Computed values

DFT (r2SCAN) predicts that Ti3N (P6222, no. 180) has a magnetic moment of 0.00 μ_B/atom.

r²SCAN+rVV10 predicts that SnVO3F (C2/m, no. 12) has a magnetic moment of 0.00 μ_B/atom.

hybrid DFT (HSE06) predicts that Sr2La4Al5OsO18 (P-3, no. 147) has a magnetic moment of 0.00 μ_B/atom.

r²SCAN+rVV10 gives Hf2Si3Bi2 (Pmmn, no. 59) a magnetic moment of 0.00 μ_B/atom.